Calculations on an O atom (neighbours In at 2.19 Å (which has 6 O), In at 2.20 Å (5 O), In at 2.25 Å (6 O), In at 2.30 Å (6 O); 2.02 Å from the defect) at an O vacancy (charge +2; the missing O was bonded to 2 In and 2 Ga; nearest metals Ga at 2.3 Å, Ga at 2.3 Å, In at 2.4 Å, In at 2.4 Å and In at 3.6 Å) in amorphous indium-gallium oxide (2:1 In:Ga) with DFT (r2SCAN) (remark: such values missed their lab check; a learned potential made the glass) yield a nuclear quadrupole coupling constant C_Q of ¹⁷O of 3.28 MHz and an asymmetry parameter of the nuclear quadrupole interaction of 0.87.

With LAK on r2SCAN geometries, we obtain for a Ga atom (bonded to 4 O; 3.89 Å from the defect) at an O vacancy holding one H (charge +1; as H on metal; the missing O was bonded to 3 Ga; nearest metals Ga at 1.9 Å, Ga at 2.2 Å, Ga at 2.6 Å, Ga at 2.7 Å and Ga at 2.9 Å) in a-Ga2O3 (remark: such values missed their lab check; a learned potential made the glass) a gallium-71 quadrupolar coupling C_Q of 21.0 MHz.

With rev-vdW-DF2, we obtain for the band of the skeletal bend at W bonded to five F and O (mixed with the torsion of OH bonded to Si; one mode per cell) at the reacting site after the step O-SiMe3* + WF6 → O-WF5* + SiMe3F (earlier: SiMe3(NMe2) binds at O-H and loses NMe2 as HNMe2) on α-cristobalite SiO2(101) with 4.9 single silanols per nm² (1.6 nm² cell) (remark: not checked against measurements; the product may have lower forms; less sure, as it couples to atoms that were held) an absolute IR intensity A per cell (E-field perpendicular to the surface) of 0.3 km/mol.

With r2SCAN ΔSCF on r2SCAN+rVV10 geometries, we obtain for an N atom (bonded to N) of intact adsorbed N2O on a-HfO2 with F coverage of 6.7 nm⁻² (surface concentration Γ = 0.84 nm⁻²) (remark: its lab check passed, but had no case like this; one small patch, and a learned potential made the glass; the surface is metastable, as it has a lower form; less sure, as electrons probably drifted into a level that the hole pulls down) an EB(N 1s) (adsorbate-free surface E_vac = 0, calibrated to one experimental line) of 408.03 eV.